We ran HSE06 on orthorhombic ordered MoIn0.5Ga0.5O4 (Imm2, #44) and found that its largest spin moment on one atom is 1.053 μB.